{"compound": "first transition state in the aqueous cleavage of the Si-O bond of Si(OSi(OH)3)F2-OSi(OH)3 (a cluster model of SiO2) by water", "system": "3 further explicit waters, in pure water, associative path; at this point: Si-O forms", "method": "ωB97M-V/SMD//B3LYP-D4", "bond order (Wiberg) of the Si–O linkage to the departing fragment": 0.73, "net atomic charge of the silicon centre from intrinsic atomic orbitals [e]": 2.03, "charge of the departing O atom in the intrinsic atomic orbital basis [e]": -1.02, "Wiberg bond order (WBO) of the forming silicon–oxygen bond": 0.22}
{"compound": "INT2 for Si–O cleavage by HF in the SiO₂ cluster model Si(OSiH₃)(OH)F-OSiH₃ in aqueous solution", "system": "3 further explicit waters, etchant at 1 mol/L, associative path; at this point: adduct", "method": "ωB97M-V/SMD//B3LYP-D4", "bond order (Wiberg) of the Si–O linkage to the departing fragment": 0.41, "net atomic charge of the silicon centre from intrinsic atomic orbitals [e]": 1.98, "charge of the departing O atom in the intrinsic atomic orbital basis [e]": -0.85}
{"compound": "second transition state in the aqueous cleavage of the Si-O bond of Si(OH)2-O in the ring Si(OH)2O(SiH2O)2 (a cluster model of strained SiO2) by HF2⁻", "system": "3 further explicit waters, etchant at 1 mol/L, associative path; at this point: Si-O breaks and H transfer", "method": "ωB97M-V/SMD//B3LYP-D4", "bond order (Wiberg) of the Si–O linkage to the departing fragment": 0.39, "net atomic charge of the silicon centre from intrinsic atomic orbitals [e]": 1.92, "charge of the departing O atom in the intrinsic atomic orbital basis [e]": -0.92}
{"compound": "the first transition state in the aqueous cleavage of the Si-O bond of Si(OH)3-OSi(OH)F2 (a cluster model of SiO2) by HF", "system": "3 further explicit waters, etchant at 1 mol/L, associative path; at this point: Si-F forms and 2 H transfers", "method": "ωB97M-V/SMD//B3LYP-D4", "bond order (Wiberg) of the Si–O linkage to the departing fragment": 0.61, "net atomic charge of the silicon centre from intrinsic atomic orbitals [e]": 1.92, "charge of the departing O atom in the intrinsic atomic orbital basis [e]": -1.03, "Wiberg bond order (WBO) of the forming silicon–fluorine bond": 0.21}
{"compound": "first transition state in the aqueous cleavage of the Si-O bond of Si(OSiH3)F2-OSiH3 (a cluster model of SiO2) by OH⁻ with N(CH3)4⁺", "system": "3 further explicit waters, etchant at 1 mol/L, its parts already together, associative path; at this point: Si-O forms and H transfer", "method": "ωB97M-V/SMD//B3LYP-D4", "bond order (Wiberg) of the Si–O linkage to the departing fragment": 0.75, "net atomic charge of the silicon centre from intrinsic atomic orbitals [e]": 2.00, "charge of the departing O atom in the intrinsic atomic orbital basis [e]": -1.01, "Wiberg bond order (WBO) of the forming silicon–oxygen bond": 0.20}
{"compound": "transition state 2 of the Si(OH)F₂-OSi(OH)₃ + HF₂⁻ reaction in aqueous solution (Si–O scission, cluster model of SiO₂)", "system": "3 further explicit waters, etchant at 1 mol/L, associative path; at this point: Si-F forms and H transfer", "method": "ωB97M-V/SMD//B3LYP-D4", "bond order (Wiberg) of the Si–O linkage to the departing fragment": 0.59, "net atomic charge of the silicon centre from intrinsic atomic orbitals [e]": 1.98, "charge of the departing O atom in the intrinsic atomic orbital basis [e]": -1.03, "Wiberg bond order (WBO) of the forming silicon–fluorine bond": 0.14}
{"compound": "fifth intermediate in the aqueous cleavage of the Si-O bond of SiF3-OPO(OH)2 (a cluster model of phosphosilicate glass) by HF2⁻", "system": "3 further explicit waters, etchant at 1 mol/L, associative path; at this point: adduct", "method": "ωB97M-V/SMD//B3LYP-D4", "bond order (Wiberg) of the Si–O linkage to the departing fragment": 0.47, "net atomic charge of the silicon centre from intrinsic atomic orbitals [e]": 1.99, "charge of the departing O atom in the intrinsic atomic orbital basis [e]": -0.98}
{"compound": "second transition state in the aqueous cleavage of the Si-O bond of Si(OSiH3)2(CH3)-OSiH3 (a cluster model of a low-k organosilicate) by NH2O⁻", "system": "3 further explicit waters, etchant at 1 mol/L, associative path; at this point: Si-O breaks", "method": "ωB97M-V/SMD//B3LYP-D4", "bond order (Wiberg) of the Si–O linkage to the departing fragment": 0.18, "net atomic charge of the silicon centre from intrinsic atomic orbitals [e]": 1.77, "charge of the departing O atom in the intrinsic atomic orbital basis [e]": -1.03}
{"compound": "INT2 for Si–O cleavage by NH₃ in the SiO₂ cluster model Si(OSiH₃)₂(OH)-OSiH₃ in aqueous solution", "system": "3 further explicit waters, etchant at 1 mol/L, associative path; at this point: adduct", "method": "ωB97M-V/SMD//B3LYP-D4", "bond order (Wiberg) of the Si–O linkage to the departing fragment": 0.58, "net atomic charge of the silicon centre from intrinsic atomic orbitals [e]": 1.79, "charge of the departing O atom in the intrinsic atomic orbital basis [e]": -1.02, "Wiberg index of the Si–N bond just formed": 0.44}
{"compound": "the first intermediate in the aqueous cleavage of the Si-O bond of Si(OSiH3)3-OH (a cluster model of SiO2) by HF with H3PO4", "system": "3 further explicit waters, etchant at 1 mol/L, its parts already together, associative path; at this point: adduct", "method": "ωB97M-V/SMD//B3LYP-D4", "bond order (Wiberg) of the Si–O linkage to the departing fragment": 0.64, "net atomic charge of the silicon centre from intrinsic atomic orbitals [e]": 1.90, "charge of the departing O atom in the intrinsic atomic orbital basis [e]": -0.83, "Wiberg index of the Si–F bond just formed": 0.47}
{"compound": "first transition state in the aqueous cleavage of the Si-O bond of Si(OH)3-OHf(OH)3 (a cluster model of a silicate of Hf) by H3PO4", "system": "3 further explicit waters, etchant at 1 mol/L, associative path; at this point: Si-O forms and H transfer", "method": "ωB97M-V/SMD//B3LYP-D4", "bond order (Wiberg) of the Si–O linkage to the departing fragment": 0.63, "net atomic charge of the silicon centre from intrinsic atomic orbitals [e]": 1.86, "charge of the departing O atom in the intrinsic atomic orbital basis [e]": -0.91, "Wiberg bond order (WBO) of the forming silicon–oxygen bond": 0.47}
{"compound": "second intermediate in the aqueous cleavage of the Si-O bond of SiF3-OB(OH)2 (a cluster model of borosilicate glass) by OH⁻", "system": "3 further explicit waters, etchant at 1 mol/L, associative path; at this point: adduct", "method": "ωB97M-V/SMD//B3LYP-D4", "bond order (Wiberg) of the Si–O linkage to the departing fragment": 0.51, "net atomic charge of the silicon centre from intrinsic atomic orbitals [e]": 1.95, "charge of the departing O atom in the intrinsic atomic orbital basis [e]": -0.87}
{"compound": "the first transition state in the aqueous cleavage of the Si-O bond of Si(OSiH3)2(SiH3)-OSiH3 (a cluster model of silicon's native oxide) by water", "system": "3 further explicit waters, in pure water, associative path; at this point: Si-O forms and 2 H transfers", "method": "ωB97M-V/SMD//B3LYP-D4", "bond order (Wiberg) of the Si–O linkage to the departing fragment": 0.63, "net atomic charge of the silicon centre from intrinsic atomic orbitals [e]": 1.49, "charge of the departing O atom in the intrinsic atomic orbital basis [e]": -0.99, "Wiberg bond order (WBO) of the forming silicon–oxygen bond": 0.52}
{"compound": "the first transition state in the aqueous cleavage of the Si-O bond of Si(OH)3-OHf(OH)3 (a cluster model of a silicate of Hf) by OH⁻", "system": "3 further explicit waters, etchant at 1 mol/L, associative path; at this point: Si-O forms", "method": "ωB97M-V/SMD//B3LYP-D4", "bond order (Wiberg) of the Si–O linkage to the departing fragment": 0.64, "net atomic charge of the silicon centre from intrinsic atomic orbitals [e]": 1.91, "charge of the departing O atom in the intrinsic atomic orbital basis [e]": -0.84, "Wiberg bond order (WBO) of the forming silicon–oxygen bond": 0.22}
{"compound": "second transition state in the aqueous cleavage of the Si-O bond of Si(OH)3-OSiH3 (a cluster model of SiO2) by acid hydrolysis with H3O⁺", "system": "2 further explicit waters, etchant at 1 mol/L, associative path; at this point: Si-O breaks and H transfer", "method": "ωB97M-V/SMD//B3LYP-D4", "bond order (Wiberg) of the Si–O linkage to the departing fragment": 0.28, "net atomic charge of the silicon centre from intrinsic atomic orbitals [e]": 1.91, "charge of the departing O atom in the intrinsic atomic orbital basis [e]": -0.82}
{"compound": "second intermediate in the aqueous cleavage of the Si-O bond of SiF3-OB(OH)3⁻ (a cluster model of borosilicate glass) by HF2⁻", "system": "3 further explicit waters, etchant at 1 mol/L, associative path; at this point: adduct", "method": "ωB97M-V/SMD//B3LYP-D4", "remark": "continuum solvation is poor at so high a charge", "bond order (Wiberg) of the Si–O linkage to the departing fragment": 0.45, "net atomic charge of the silicon centre from intrinsic atomic orbitals [e]": 1.98, "charge of the departing O atom in the intrinsic atomic orbital basis [e]": -0.74}
{"compound": "first intermediate in the aqueous cleavage of the Si-O bond of Si(CH2Cl)(OH)2-OSiH3 (a cluster model of a low-k film or a silane's monolayer) by HF with H3O⁺", "system": "3 further explicit waters, etchant at 1 mol/L, its parts already together, associative path; at this point: adduct", "method": "ωB97M-V/SMD//B3LYP-D4", "bond order (Wiberg) of the Si–O linkage to the departing fragment": 0.71, "net atomic charge of the silicon centre from intrinsic atomic orbitals [e]": 1.83, "charge of the departing O atom in the intrinsic atomic orbital basis [e]": -1.01, "Wiberg index of the Si–F bond just formed": 0.51}
{"compound": "second intermediate in the aqueous cleavage of the Si-O bond of Si(OH)2F-OSiH3 (a cluster model of SiO2) by NH2OH (by its O)", "system": "3 further explicit waters, etchant at 1 mol/L, associative path; at this point: adduct", "method": "ωB97M-V/SMD//B3LYP-D4", "bond order (Wiberg) of the Si–O linkage to the departing fragment": 0.39, "net atomic charge of the silicon centre from intrinsic atomic orbitals [e]": 1.91, "charge of the departing O atom in the intrinsic atomic orbital basis [e]": -0.85}
{"compound": "Si(OH)₃-OSi(OH)₃(aq)", "system": "prior to attack on the bond marked by the dash", "method": "ωB97M-V/SMD//B3LYP-D4", "bond order (Wiberg) of the Si–O linkage to the departing fragment": 0.70, "net atomic charge of the silicon centre from intrinsic atomic orbitals [e]": 1.98, "charge of the departing O atom in the intrinsic atomic orbital basis [e]": -1.03, "highest occupied molecular orbital (HOMO) energy [eV]": -11.518, "lowest unoccupied molecular orbital (LUMO) energy (state may be diffuse) [eV]": 0.468}
{"compound": "the intermediate in the aqueous cleavage of the Si-O bond of Si(OH)3-OB(OH)2 (a cluster model of borosilicate glass) by H3PO4", "system": "3 further explicit waters, etchant at 1 mol/L, associative path; at this point: adduct", "method": "ωB97M-V/SMD//B3LYP-D4", "bond order (Wiberg) of the Si–O linkage to the departing fragment": 0.57, "net atomic charge of the silicon centre from intrinsic atomic orbitals [e]": 1.89, "charge of the departing O atom in the intrinsic atomic orbital basis [e]": -0.88}
{"compound": "first intermediate on the reaction path for Si–O cleavage by H₂PO₄⁻(aq) in SiO₂ modeled as the SiF₃-OSi(OH)₃ cluster", "system": "3 further explicit waters, etchant at 1 mol/L, associative path; at this point: adduct", "method": "ωB97M-V/SMD//B3LYP-D4", "bond order (Wiberg) of the Si–O linkage to the departing fragment": 0.70, "net atomic charge of the silicon centre from intrinsic atomic orbitals [e]": 2.02, "charge of the departing O atom in the intrinsic atomic orbital basis [e]": -1.03}
{"compound": "second transition state in the aqueous cleavage of the Si-O bond of Si(OH)2F-OSi(OH)3 (a cluster model of SiO2) by two HF", "system": "3 further explicit waters, etchant at 1 mol/L, its parts already together, associative path; at this point: H transfer", "method": "ωB97M-V/SMD//B3LYP-D4", "bond order (Wiberg) of the Si–O linkage to the departing fragment": 0.40, "net atomic charge of the silicon centre from intrinsic atomic orbitals [e]": 1.98, "charge of the departing O atom in the intrinsic atomic orbital basis [e]": -0.90}
{"compound": "transition state 1 of the Si(OH)₂F-OSiH₃ + H₂PO₄⁻ reaction in water (Si–O scission, cluster model of SiO₂)", "system": "3 further explicit waters, etchant at 1 mol/L, associative path; at this point: Si-O forms", "method": "ωB97M-V/SMD//B3LYP-D4", "bond order (Wiberg) of the Si–O linkage to the departing fragment": 0.72, "net atomic charge of the silicon centre from intrinsic atomic orbitals [e]": 1.95, "charge of the departing O atom in the intrinsic atomic orbital basis [e]": -1.02, "Wiberg bond order (WBO) of the forming silicon–oxygen bond": 0.19}
{"compound": "the third intermediate in the aqueous cleavage of the Si-O bond of Si-OH at a corner of the cage Si4O6, whose other corners bear H (a cluster model of SiO2) by F⁻", "system": "3 further explicit waters, etchant at 1 mol/L, associative path; at this point: adduct", "method": "ωB97M-V/SMD//B3LYP-D4", "bond order (Wiberg) of the Si–O linkage to the departing fragment": 0.34, "net atomic charge of the silicon centre from intrinsic atomic orbitals [e]": 1.84, "charge of the departing O atom in the intrinsic atomic orbital basis [e]": -0.70, "Wiberg index of the Si–F bond just formed": 0.50}
{"compound": "first transition state in the aqueous cleavage of the Si-O bond of Si(CH3)3-OSiH3 (a cluster model of a low-k organosilicate) by HO2⁻ (keeping its O-O bond)", "system": "3 further explicit waters, etchant at 1 mol/L, associative path; at this point: Si-O forms", "method": "ωB97M-V/SMD//B3LYP-D4", "bond order (Wiberg) of the Si–O linkage to the departing fragment": 0.56, "net atomic charge of the silicon centre from intrinsic atomic orbitals [e]": 1.52, "charge of the departing O atom in the intrinsic atomic orbital basis [e]": -1.04, "Wiberg bond order (WBO) of the forming silicon–oxygen bond": 0.23}
{"compound": "second activated complex formed as H₃PO₄ acts with H₃O⁺ to break the Si–O bond of Si(OSiH₃)₂(OH)-OSiH₃ (a cluster mimicking SiO₂) in aqueous solution", "system": "3 further explicit waters, etchant at 1 mol/L, its parts already together, associative path; at this point: H transfer", "method": "ωB97M-V/SMD//B3LYP-D4", "bond order (Wiberg) of the Si–O linkage to the departing fragment": 0.70, "net atomic charge of the silicon centre from intrinsic atomic orbitals [e]": 1.87, "charge of the departing O atom in the intrinsic atomic orbital basis [e]": -1.01}
{"compound": "the intermediate in the aqueous cleavage of the Si-O bond of Si(OSiH3)2(NH2)-OSiH3 (a cluster model of silicon oxynitride) by OH⁻", "system": "3 further explicit waters, etchant at 1 mol/L, associative path; at this point: adduct", "method": "ωB97M-V/SMD//B3LYP-D4", "bond order (Wiberg) of the Si–O linkage to the departing fragment": 0.50, "net atomic charge of the silicon centre from intrinsic atomic orbitals [e]": 1.81, "charge of the departing O atom in the intrinsic atomic orbital basis [e]": -1.02}
{"compound": "fourth transition state in the aqueous cleavage of the Si-O bond of SiF3-OSi(OSiH3)3 (a cluster model of SiO2) by HF with H3O⁺", "system": "3 further explicit waters, etchant at 1 mol/L, its parts already together, associative path; at this point: Si-O breaks", "method": "ωB97M-V/SMD//B3LYP-D4", "bond order (Wiberg) of the Si–O linkage to the departing fragment": 0.18, "net atomic charge of the silicon centre from intrinsic atomic orbitals [e]": 2.04, "charge of the departing O atom in the intrinsic atomic orbital basis [e]": -0.85}
{"compound": "the third transition state in the aqueous cleavage of the Si-O bond of Si(OSiH3)2(CH3)-OSiH3 (a cluster model of a low-k organosilicate) by HF with acetic acid", "system": "3 further explicit waters, etchant at 1 mol/L, its parts already together, associative path; at this point: Si-O breaks", "method": "ωB97M-V/SMD//B3LYP-D4", "bond order (Wiberg) of the Si–O linkage to the departing fragment": 0.23, "net atomic charge of the silicon centre from intrinsic atomic orbitals [e]": 1.82, "charge of the departing O atom in the intrinsic atomic orbital basis [e]": -0.86}
{"compound": "first intermediate along the pathway for aqueous Si–O cleavage by H₃PO₄ in SiO₂ modeled as the SiF₃-OSi(OH)₃ cluster", "system": "3 further explicit waters, etchant at 1 mol/L, associative path; at this point: adduct", "method": "ωB97M-V/SMD//B3LYP-D4", "bond order (Wiberg) of the Si–O linkage to the departing fragment": 0.69, "net atomic charge of the silicon centre from intrinsic atomic orbitals [e]": 2.02, "charge of the departing O atom in the intrinsic atomic orbital basis [e]": -1.03}
{"compound": "second transition state in the aqueous cleavage of the Si-O bond of SiF3-OSi(CH3)3 (a cluster model of a silylated oxide or low-k film) by H3PO4", "system": "3 further explicit waters, etchant at 1 mol/L, associative path; at this point: Si-O forms", "method": "ωB97M-V/SMD//B3LYP-D4", "bond order (Wiberg) of the Si–O linkage to the departing fragment": 0.67, "net atomic charge of the silicon centre from intrinsic atomic orbitals [e]": 2.00, "charge of the departing O atom in the intrinsic atomic orbital basis [e]": -0.98, "Wiberg bond order (WBO) of the forming silicon–oxygen bond": 0.06}
{"compound": "fifth intermediate in the aqueous cleavage of the Si-O bond of Si(OSi(OH)3)F2-OSi(OH)3 (a cluster model of SiO2) by F⁻", "system": "3 further explicit waters, etchant at 1 mol/L, associative path; at this point: adduct", "method": "ωB97M-V/SMD//B3LYP-D4", "bond order (Wiberg) of the Si–O linkage to the departing fragment": 0.27, "net atomic charge of the silicon centre from intrinsic atomic orbitals [e]": 1.95, "charge of the departing O atom in the intrinsic atomic orbital basis [e]": -0.86}